Calculated properties

Compound & Space group & Case & Functional & Remark & Result \\
\hline
NbN & Fm-3m & in hydrostatic tension & DFT (r2SCAN) & in r2SCAN the structure is unstable, or nearly so, even before it's strained & stress under hydrostatic tension at 0.8% mean linear strain 7.33 GPa; stress under hydrostatic tension at 2% mean linear strain 16.8 GPa; stress under hydrostatic tension at 4% mean linear strain 29.3 GPa; stress under hydrostatic tension at 6% mean linear strain 38.4 GPa; stress under hydrostatic tension at 8% mean linear strain 44.7 GPa; stress under hydrostatic tension at 10% mean linear strain 48.9 GPa \\
CoAl & Pm$\bar{3}$m & in hydrostatic tension & DFT (r2SCAN) & run without spin, though a magnetic state lies lower at the highest stress & stress under hydrostatic tension at 12% mean linear strain 32.8 GPa; stress under hydrostatic tension at 14% mean linear strain 33.7 GPa; stress under hydrostatic tension at 16% mean linear strain 33.9 GPa; stress under hydrostatic tension at 18% mean linear strain 33.7 GPa; stress under hydrostatic tension at 20% mean linear strain 33.1 GPa \\